DFT results

evGW0@r2SCAN gives Al4GaLa3O14Sn (C2) a calculated band gap of 6.5 eV.

optPBE-vdW predicts that the (010) surface of Al3Ni7 (C2/m) (film 3.6 angstroms in thickness) has a calculated band gap of 0.0 eV.

GGA-PBEsol predicts that F6KMnRb (F-43m) has a calculated band gap of 2.5 eV.

GGA-PBEsol predicts that the (001) surface of NiPTi (Pnma) (film 6.9 angstroms in thickness) has a calculated band gap of 0.0 eV.

Experiment gives Mg0.5Zn0.5O (alloy) a band gap of 4.5 eV (film). HSE gives the (100) surface of MgZnO2 (Pmmn) (9.0 Å film) a calculated band gap of 2.4 eV.

HSEsol gives the (010) surface of CdCl2OPb (P21/c) (film 12.1 angstroms in thickness) a calculated band gap of 4.5 eV.

HSE predicts that the (001) surface of monoclinic LaO4Ta (P21/c) (film 11.5 angstroms in thickness) has a calculated band gap of 5.4 eV.

HSE gives C4GeSi2Sn (I-4) a calculated band gap of 2.3 eV.

HSE predicts that the (100) surface of AlGaSe4Sr (P4/nbm) (film 7.7 angstroms in thickness) has a calculated band gap of 3.4 eV.

HSE gives the (0001) surface of tysonite-type BiF3 (film 10.7 angstroms in thickness) a calculated band gap of 6.2 eV.

r2SCAN+rVV10 gives the (010) surface of CMn2ScSi2Y (Cm) (film 5.5 angstroms in thickness) a calculated band gap of 0.0 eV.

HSE predicts that the (100) surface of In8Sr (I4/mmm) (film 14.7 angstroms in thickness) has a calculated band gap of 0.0 eV.

As measured, bulk Li2O (Fm-3m) has a band gap of 8.0 eV (single crystal). HISS predicts that the (311) surface of Li2O (Fm-3m) (film 18.0 angstroms in thickness) has a calculated band gap of 4.6 eV.

HSE gives the (100) surface of Cd2ZnSeTe2 (I-4m2) (11.0 Å film) a calculated band gap of 2.0 eV.

LDA predicts that Ge3MoNbSi (Amm2) has a calculated band gap of 0.0 eV.

HISS predicts that the (001) surface of Al5Pd6 (Immm) (film 19.3 angstroms in thickness) has a calculated band gap of 0.0 eV.